DFT results

We ran DFT (r2SCAN) on monoclinic O2Zr5 [C2/m] and found that its bulk modulus B is 149 GPa.
When trigonal Ir2Sc3 [P-3m1] is calculated with DFT (r2SCAN), the bulk modulus B is 127 GPa.
We ran DFT (r2SCAN) on Sc2GeO5 [P21/c] and found that its bulk modulus B is 146 GPa.
We ran r2SCAN+rVV10 on tetragonal P6Rh7Sr2 [P-42_1m] and found that its bulk modulus B is 148 GPa.
We ran r2SCAN+rVV10 on In2GeS [I-42d] and found that its bulk modulus B is 54 GPa.
We ran DFT (r2SCAN) on Ca4RuN4 [P-1] and found that its bulk modulus B is 99 GPa.
When tetragonal CdGe2Tm2 [P4/mbm] is calculated with DFT (r2SCAN), the bulk modulus B is 86 GPa.
We ran DFT (r2SCAN) on orthorhombic GaTb3Te2 [Immm] and found that its bulk modulus B is 62 GPa.